DFT results

[MACE-MPA-0 (machine-learned potential)] Sr2NbTiO6 [P4/mmm]: G_VRH = 90.19 GPa, Young's modulus E in the Hill approximation = 230.5 GPa, c11 = 331.1 GPa, c12 = 92.76 GPa, c13 = 97.53 GPa, c33 = 318.8 GPa
[SevenNet-l3i5 (machine-learned potential)] MgZn13 [Fm-3c]: G_VRH = 11.87 GPa, Young's modulus E in the Hill approximation = 33.66 GPa, c11 = 92.87 GPa, c12 = 55.28 GPa, c44 = 8.66 GPa, ν (Hill average) = 0.417